Within r²SCAN, BCo$_{6}$Hf$_{2}$ in Fm$\bar{3}$m, #225 is found to have a local magnetic moment on Hf of -0.19 Bohr magnetons, a local magnetic moment on Co of 0.70 Bohr magnetons and a local magnetic moment on B of -0.06 Bohr magnetons.
Cl$_{18}$Cs$_{2}$Gd$_{7}$Si in R$\bar{3}$, #148 was studied in r²SCAN+rVV10, where its magnetic moment equals 0.29 μB/atom.
C$_{3}$Cr$_{4}$Nb$_{2}$Zn$_{3}$ in C2/c, #15 was studied in r²SCAN, where its ⟨V$_{Bader}$⟩(Nb) equals 14.2 Å³, its ⟨V$_{Bader}$⟩(Cr) equals 9.8 Å³, its ⟨V$_{Bader}$⟩(Zn) equals 15.2 Å³ and its ⟨V$_{Bader}$⟩(C) equals 9.9 Å³.
h-FeLuO$_{3}$ in P6$_{3}$cm, #185 was studied in r²SCAN+U, where its elastic stiffness C11 equals 256 GPa, its elastic stiffness C12 equals 125 GPa, its elastic stiffness C13 equals 135 GPa, its elastic stiffness C33 equals 317 GPa and its elastic stiffness C44 equals 99.0 GPa.
Mo$_{4}$O$_{3}$Zr$_{9}$ in P6$_{3}$/mmc, #194 was studied in r²SCAN, where its bare intraband plasma frequency ħω_p equals 1.89 eV, its minimum unscreened plasma energy over polarizations equals 1.55 eV, its lowest plasmon energy equals 9.50 eV, its percentage of solar radiation absorbed by an opaque slab equals 41 %, its daylight transmission at 10 nm thickness equals 18 % and its energy width ΔE of the hyperbolic window equals 0.00 eV.
Mn$_{3}$RuTi$_{4}$ in P4/mmm, #123 was studied in r²SCAN + spin-orbit coupling, where its μ₀M_spin equals 0.27 T.
H3O2 in C2/c was studied in HSE06, where its computed smallest direct gap equals 6.54 eV and its computed energy gap including spin-orbit interaction equals 6.29 eV.
Cs$_{2}$InO$_{12}$Pu$_{3}$ in R$\bar{3}$m, #166 was studied in r²SCAN, where its nearest-neighbour Pu–O distance equals 1.91 angstrom, its nearest-neighbour In–O distance equals 2.14 angstrom and its nearest-neighbour Cs–O distance equals 3.38 angstrom.